Calculations on MoO2Cl2 adsorbed on a full inhibitor layer of CF3C2H4SH (bound by CF3C2H4SH + NH2* → C3H4SF3* + NH3; 3.4 per nm²) on amorphous Si3N4 with 4.3 NH2 and 4.3 NH per nm² (1.16 nm² cell) with transition-state theory on HSE06-D3(BJ)//r²SCAN+rVV10 (remark: not checked against measurements; one patch of a glass that a learned potential made; the slab has a lower form; with estimated vibrations) yield a log10 of the rate constant of molecular desorption in s⁻¹ (250 °C) of 12.8.

With RPA+rSE@PBEsol//r²SCAN+rVV10, we obtain for adsorbed SiH4 on a bare monoclinic ZrO2 (-111) surface (coverage 0.75 per nm², intact) (remark: not checked against measurements; at best metastable, as a reacted form is lower in r2SCAN+rVV10) an adsorption energy (negative if bound) of -0.63 eV.

Calculations on tetragonal (P42/nmc) ZrO2 doped with 6.25 at.% Ge (cation basis) (clamped to the polar phase's (001) plane at +3% biaxial strain, in its own lowest orientation, one quasi-random Zr30Ge2O64 cell) with r²SCAN+rVV10 (remark: this method missed its lab check; the tetragonal cell is distorted, and is tetragonal only on average) yield an energy relative to the monoclinic film of 36.5 meV per formula unit.

Calculations on an O atom (neighbours Zn at 2.00 Å (which has 5 O), In at 2.21 Å (6 O), In at 2.24 Å (6 O), Zn at 2.36 Å (6 O); 2.41 Å from the defect) at interstitial H (charge 0; as H on metal; nearest metals Zn at 1.7 Å, In at 2.1 Å, In at 2.4 Å, In at 3.0 Å and In at 3.3 Å) in amorphous In-Zn mixed oxide with a molar In-to-Zn ratio of 1:1 with LAK on r²SCAN geometries (remark: a learned potential made the glass; the structure isn't a minimum in HSE06; this form is never the stable one in HSE06) yield an isotropic ¹⁷O hyperfine coupling of -38.5 MHz, a principal ¹⁷O hyperfine value (smallest in size) of -13.0 MHz, a principal ¹⁷O hyperfine value (middle in size) of -13.5 MHz and a principal ¹⁷O hyperfine value (largest in size) of -88.9 MHz.

With PBEsol + Boltzmann transport with a constant mean free path, we obtain for CuS2 (Pnnm) (r2SCAN structure, axes c < a < b) (remark: the same calculation in r2SCAN missed its lab check) an ordinary weak-field Hall coefficient at 295 K (negative if electron-like) (field along a) of 1.10 ×10⁻¹⁰ m³/C, an ordinary weak-field Hall coefficient at 295 K (negative if electron-like) (field along b) of 1.73 ×10⁻¹⁰ m³/C, an ordinary weak-field Hall coefficient at 295 K (negative if electron-like) (field along c) of 2.27 ×10⁻¹⁰ m³/C and an ordinary weak-field Hall coefficient at 295 K (negative if electron-like) (averaged over directions) of 1.70 ×10⁻¹⁰ m³/C.

Calculations on hydroxylated tetragonal SrTiO3(001), SrO-ended, with 3.3 OH that bridge two Sr and 3.3 lattice OH per nm² with HSE06//r²SCAN+rVV10 (remark: the real surface's reconstruction is left out; the surface is metastable, as it has a lower form; a thin slab's edges, which may be those of its other face) yield a valence band maximum relative to the vacuum level of -5.55 eV and a conduction band minimum relative to the vacuum level of -1.94 eV.

Calculations on a shorted capacitor of polar (Pca21) ZrO2 (111) between Ru(0001) electrodes (6 cation planes thick, hcp Ru strained to fit the film, abrupt single-domain model, polarization counted from cubic fluorite) with PBEsol on r²SCAN+rVV10 geometries (remark: the same calculation in HSE06 missed its lab check) yield an electron barrier (interface that the polarization points away from) of 1.38 eV, an electron barrier (interface that the polarization points toward) of 1.58 eV, a hole barrier (interface that the polarization points away from) of 2.43 eV and a hole barrier (interface that the polarization points toward) of 2.23 eV.

Calculations on the reaction Si-O + HCl → Si-Cl + H-O of one molecule with one Si-O bond in Si27C18O45H54 model of organosilicate glass (SiCOH) with a methyl-to-silicon ratio of 2:3 (lowest found in a search over such bonds) with rev-vdW-DF2 on r²SCAN+rVV10 geometries (remark: barely checked against measurements; the glass is a bond-switching model; probably about 0.2 eV too low, to judge by coupled cluster on molecules) yield a transition-state energy (relative to the free gas and the empty glass) of 0.74 eV.

With r²SCAN+rVV10, we obtain for Ag lattice-matched in-plane to an W(100) substrate (2 monolayers) (remark: the slab's magnetism may be an artefact) a work function of 4.11 eV, a shortest distance from the first layer to substrate W of 2.90 Å, a Bader charge per atom of the first layer of -0.24 e, a magnitude of the top layer's Hirshfeld spin moment per atom of 0.00 μB and a top layer's d-band centre relative to the Fermi level of -4.28 eV.

With r²SCAN+rVV10, we obtain for atomic S adsorbed on Ru(0001), with a quarter layer of O in hcp hollows (2×2) (coverage 0.99 per nm²) a deformation energy of the surface of 0.14 eV, an interaction energy of the deformed adsorbate and surface of -5.57 eV, a nonlocal dispersion term of the adsorption energy of -0.22 eV, a zero-point energy change on adsorption of 0.05 eV and a highest harmonic wavenumber of the adsorbate of 403 cm-1.

With r²SCAN+rVV10, we obtain for the etch step (*O)Si(CH3)3 + HF(g) + MeOH(g) → (*O)SiF(CH3)2 + CH3OH(g) + CH4(g) (HF replacing CH3, with MeOH as the proton's relay) on α-cristobalite SiO2(101) with 2.4 OSiMe3 and 2.4 OH per nm² (1.63 nm² cell) a length of the new Si-F bond in the product of 1.60 Å.

Calculations on the (N(Ge)–H(i)) defect complex in Ge (germanium) (in its lowest form at each charge) with DD-r²SCAN (remark: unreliable, as a carrier is only weakly bound) yield a lowest principal value of the elastic dipole (positive if it expands the crystal) (charge -1, Fermi level at the valence band top) of -6.0 eV, a middle principal value of the elastic dipole (positive if it expands the crystal) (charge -1, Fermi level at the valence band top) of -6.0 eV and a highest principal value of the elastic dipole (positive if it expands the crystal) (charge -1, Fermi level at the valence band top) of 4.8 eV.

Calculations on the reaction NbH* → Nb* + H* on Si-terminated NbSi2(10-12) with RPBE//rev-vdW-DF2 (remark: this method puts whole depositions too far uphill; the surface itself rearranges) yield a reaction energy (each species adsorbed separately) of -0.18 eV.

Calculations on an O atom (bonded to 2 In and 1 Ga; 3.23 Å from the defect) at interstitial H (charge +1; as a hydroxyl; nearest metals In at 2.6 Å, In at 2.7 Å, In at 2.7 Å, In at 3.0 Å and Ga at 3.0 Å) in amorphous In-Ga mixed oxide with a molar In-to-Ga ratio of 1:1 with HSE06 on r²SCAN geometries (remark: such values missed their lab check; a learned potential made the glass; includes a lasting rearrangement of the glass) yield a quadrupole coupling C_Q of ¹⁷O of 5.83 MHz.

With r²SCAN+rVV10, we obtain for silicon-doped monoclinic ZrO2, S.G. P21/c, 6.25% cation-site doping, 1.56% of O sites vacant and uncompensated (stress-free, one quasi-random Zr30Si2O63 cell) an effective coordination number of Si of 3.5, a mean bond length of Si of 1.701 Å, an effective coordination number of Zr of 6.5, a mean bond length of Zr of 2.132 Å, an effective coordination number of O of 3.1 and a mean bond length of O of 2.087 Å.

With transition-state theory on rev-vdW-DF2//r²SCAN+rVV10, we obtain for the reaction [C2H3O2]* + MoF6 → F* + [C2H3O2]MoF5* at a full inhibitor layer of acetic acid (bound by AcOH → C2H3O2* + ½ H2; 5.6 per nm²), less one molecule per cell, on clean TiN(100) (1.78 nm² cell, gas at 10 Pa) (remark: not checked against measurements; other bonds change too; the product can fall back, so it assumes a further step that takes 1 s; with estimated vibrations) a log10 of the net rate per site in s⁻¹, ignoring competing reactions (250 °C) of -16.0, a log10 of the net rate per site in s⁻¹, ignoring competing reactions (400 °C) of -12.4 and a log10 of the net rate per site in s⁻¹, ignoring competing reactions (550 °C) of -10.2.

Calculations on the V(Al) defect in Al8Mo3 (C2/m, monoclinic) (the 4i Al site whose nearest neighbor is Al at 2.65 Å, cell with β = 101°) with PBEsol + dilute-defect thermodynamics (remark: not checked against measurements) yield an effective formation energy at low temperature (stoichiometric crystal) of 2.07 eV.

With rev-vdW-DF2, we obtain for subsurface interstitial O under the ferromagnetic Co(0001) surface (2.1 O atoms/nm², most stable site 2.15 to 4.3 Å deep) a largest displacement of a host atom of 0.20 Å and a strain energy of the host lattice of 0.87 eV.

With DFT (LDA), we obtain for wurtzite Ga0.75Sc0.25N with 16.7% Al on the cation sublattice (stress-free, one quasi-random Ga28Sc12Al8N48 cell, uniform polarization reversal through the layered hexagonal structure) (remark: the same calculation in r2SCAN+rVV10 missed its lab check; real films switch at far lower fields) an intrinsic coercive field from the path's steepest slope (forward) of 22.6 MV/cm and an intrinsic coercive field from the path's steepest slope (backward) of 22.5 MV/cm.

With RPBE, we obtain for NO adsorbed on bare NiSi(010), in the setting Pnma, whose b is the shortest axis (coverage 0.89 per nm², intact) (remark: not checked against measurements; the thin slab distorts; the surface is metastable, as it has a lower form; at best metastable, as a reacted form is lower in r2SCAN+rVV10) an adsorption energy (negative if bound) of -1.62 eV.

Calculations on the gas-phase reaction Hf(N(CH3)2)3Cp → Hf(CH3NCH2)(N(CH3)2)Cp + HN(CH3)2 with ωB97M(2)//PBE0-D3(BJ) (remark: the same calculation in ωB97M-V missed its lab check on main-group barriers; the saddle lies below the separated products) yield an activation enthalpy at 298 K (one step) of 136.6 kJ/mol.

Calculations on an In atom (neighbours O at 2.06, 2.09, 2.22, 2.36 and 2.42 Å; nearest metal Zn at 2.93 Å; 2.07 Å from the defect) with the most spin in its sphere at an O vacancy (charge +1; the missing O was bonded to 2 In, 1 Ga and 1 Zn; nearest metals In at 2.1 Å, Zn at 2.2 Å, In at 2.4 Å, Ga at 3.0 Å and Zn at 3.1 Å) in amorphous oxide with a metal composition of In:Ga:Zn = 1:3:2 with HSE06 on r²SCAN geometries (remark: not checked against measurements; a learned potential made the glass; this method's Ga and In couplings were 30 to 70% too small in two measured radicals; the isotropic part lacks core polarization; this form is never the stable one in HSE06) yield an isotropic ¹¹⁵In hyperfine coupling of 2631 MHz, a principal ¹¹⁵In hyperfine value (smallest in size) of 2572 MHz, a principal ¹¹⁵In hyperfine value (middle in size) of 2575 MHz and a principal ¹¹⁵In hyperfine value (largest in size) of 2747 MHz.

Calculations on an M-phase (P21/c) HfO2 (111) film with 5 layers of metal ions and vacuum on both sides (with 3 HCl taken up on each face per 49 Å² cell) with r²SCAN+rVV10 (remark: the same calculation in HSE06 missed its lab check; sensitive to the arrangement of H; the k-mesh can miss a band edge) yield an ionisation energy (from the bulk band edge, face with the higher vacuum level) of 8.28 eV and an ionisation energy (from the bulk band edge, face with the lower vacuum level) of 8.23 eV.

With r²SCAN-D4/SMD//B3LYP-D4, we obtain for HF-induced splitting of Si(OH)2F-OSi(OH)3 (SiO2 model cluster) at its Si–O bond under aqueous conditions (3 further explicit waters, etchant at 1 mol/L, associative path) (remark: this method missed its lab check) a Gibbs energy of the reactant complex relative to the separated reactants (25 °C) of -0.9 kJ/mol, a Gibbs energy of the first transition state relative to the separated reactants (Si-F forms, 25 °C) of 28.6 kJ/mol, a Gibbs energy of the first intermediate relative to the separated reactants (adduct, 25 °C) of 7.9 kJ/mol, a Gibbs energy of the second transition state relative to the separated reactants (H transfer, 25 °C) of 25.3 kJ/mol, a Gibbs energy of the second intermediate relative to the separated reactants (adduct, 25 °C) of 26.4 kJ/mol and a Gibbs energy of the third transition state relative to the separated reactants (Si-O breaks, 25 °C) of 33.8 kJ/mol.